DFT results

V_O defect in amorphous In-Hf-Zn oxide, In/Hf/Zn = 3/1/2, 23 electron-trapping sites sampled, Fermi level at the CBM
functional: DD-PBE0
remark: a learned potential made the glass; not checked against measurements
percentage of sites with q = 0 as the lowest-energy charge state: 61 %
percentage of sites with q = +2 as the lowest-energy charge state: 39 %

α-cristobalite SiO2(101) with 4.9 single silanols per nm², reaction O-BMe2* + O3 → O-BMe(OOOMe)* (oxidant's insertion; following O-H* + BMe3 → O-BMe2* + CH4; the grafted B is bonded to one O of the surface), 1.63 nm² cell
functional: r²SCAN+rVV10
remark: not checked against measurements
reactant adsorption energy (negative if bound): -0.33 eV
energy of reaction from isolated reactants to product, at the best site identified: -3.52 eV

reaction Rh(CH2CHCH2)* → Rh* + CH2CHCH2* on Al/Rh-terminated RhAl(110) precovered with 3.0 I per nm², 1.01 nm² surface supercell
functional: rev-vdW-DF2
remark: this method missed its lab check on clean surfaces' barriers; DFT didn't follow the whole path
activation energy from the adsorbed reactant: 1.24 eV
E_a of the reverse step, with the products adsorbed apart as the reference: 1.03 eV
difference in gas-referenced transition-state energy between the covered and clean surfaces (covered − clean): -0.28 eV

a-InZnO (In:Zn = 1:3), In atom (bonded to 6 O at 2.09 to 2.47 Å), defect-free quenched configuration #7
functional: HSE06 on r²SCAN geometries
remark: such values missed their lab check, which had only other elements; a learned potential made the glass; the sign means little, as η is near 1
¹¹⁵In nuclear quadrupole coupling constant (C_Q): -214 MHz

perovskite (SrHfO3)_8 containing 1 Sr-site Na and 1 O-site F, lowest-energy configuration found, zero stress, space group Pm, pseudocubic axes with a ≤ b ≤ c
functional: PBEsol on r²SCAN+rVV10 geometries
remark: not checked against measurements
average Born effective charge of Hf along the a axis: 5.79 e
bb component of the Born effective charge tensor averaged over Hf sites: 5.48 e
Born effective charge along c averaged over all Hf ions: 5.72 e
average Born effective charge of O along the a axis: -2.77 e
bb component of the Born effective charge tensor averaged over O sites: -2.60 e
Born effective charge along c averaged over all O ions: -2.76 e

non-crystalline In–Ga–Zn oxide with [In]:[Ga]:[Zn] = 10:1:1, Zn atom (bonded to 4 O; 2.83 Å from the defect) at an O vacancy with one H 2.7 Å away (charge -1; as H on metal; the missing O was bonded to 3 In; the metals nearest to the vacant site are Ga at 1.6 Å, In at 2.1 Å, In at 2.1 Å, In at 2.2 Å and In at 3.9 Å)
functional: HSE06 on r²SCAN geometries
remark: such values missed their lab check; a learned potential made the glass; it may ionize in a larger cell; metals trap two of the electrons, and in HSE06 such forms are almost never as stable as charge +1
⁶⁷Zn quadrupole coupling constant (C_Q): 22.8 MHz

acid hydrolysis of the Si–N bond in the silicon nitride cluster model SiF3-NHSiH3 by H3O⁺ in aqueous solution, associative path, 1 extra explicit water, 1 M etchant
functional: PBE0-D3(BJ)/SMD//B3LYP-D4
remark: this method missed its lab check; with so few waters the separated reactants lie too high, so the etchant seems too reactive
ΔG of the reactant complex vs. separated reactants (25 °C): 29.5 kJ mol⁻¹
G(TS1) − G(separated reactants) for Si–O formation at 25 °C: 55.3 kJ mol⁻¹
ΔG for forming the first intermediate, an adduct, from the separate reactants at 25 °C: 10.1 kJ mol⁻¹
Gibbs energy ΔG of transition state 2 (transfer of hydrogen) relative to the infinitely separated reactants at 25 °C: 30.1 kJ mol⁻¹
ΔG of the second intermediate vs. separated reactants (adduct, 25 °C): 15.6 kJ mol⁻¹
G_rel of TS3 (breaking Si···N bond, 2 H transfers, zero at separated reactants, 25 °C): 46.4 kJ mol⁻¹

rutile TiO2 (P42/mnm), vanadium substituting for titanium, overall spin moment 1 μB when the defect charge is 0, 2 μB when it is -1
functional: HISS
remark: depends on the cell's size; the host also self-traps holes; such barriers missed their lab check, and real ones can be far lower
E_b,p (classical, CC diagram, q = -1 before capture): 0.60 eV
Marcus hole-capture barrier, q = -1: 0.21 eV

glassy phosphosilicate network of composition Si32P4O74 with 0.125 P atoms per Si, reaction Si-O + CH3OH → Si-OCH3 + H-O of one molecule with one Si-O bond, for cleavage of one 1.63 Å bond chosen for its low transition- and final-state energies, with attack on Si bound to 4 O and the leaving O bridging 2 Si at 126°
functional: r²SCAN+rVV10
remark: barely checked against measurements; the glass is a bond-switching model; probably about 0.2 eV too low, to judge by coupled cluster on molecules
E_TS (vs. free gas + empty glass): 0.21 eV
E_a (from the molecule's lowest state next to the bond): 0.71 eV

monoclinic HfO2 (P21/c), Sc on Hf's site next to Ta on Hf's site, in its lowest form at each charge
functional: DD-r²SCAN
remark: not checked against measurements
P_min (q = 0), lowest principal value of the elastic dipole tensor P_ij (P > 0 for expansion): -6.9 eV
P_2 (q = 0), elastic dipole tensor eigenvalue with P_1 ≤ P_2 ≤ P_3 (positive for expansion): -4.9 eV
largest eigenvalue of the defect force-dipole tensor at charge 0 (positive when the defect expands the lattice): -4.3 eV

hexagonal La2O3, Fe_La, charge 0, spin 5/2, about C3v symmetry, nucleus: O with 5 La at 2.41 to 2.82 Å, 3.53 Å from the atom with the most spin, mean of 3 alike
functional: HSE06
isotropic hyperfine parameter a for ¹⁷O: -0.06 MHz
A_dip(¹⁷O) (A∥ = A_iso + 2A_dip): -0.28 MHz
¹⁷O C_Q: 1.41 MHz
quadrupolar asymmetry parameter η_Q: 0.08
local spin population from Voronoi analysis: 0.002 electrons
N_p↑ − N_p↓ in the atom's PAW sphere: 0.002 electrons

reaction N2* → 2 N* on Si-terminated NbSi2(10-12) precovered with 5.9 N per nm², 1.53 nm² surface supercell
functional: RPBE//rev-vdW-DF2
remark: the surface itself rearranges; the layer rearranges into a lower form than its reference; counts from the reactant's rearranged layer; the reactant is unbound in this method, so this means little
activation energy from the adsorbed reactant: 0.83 eV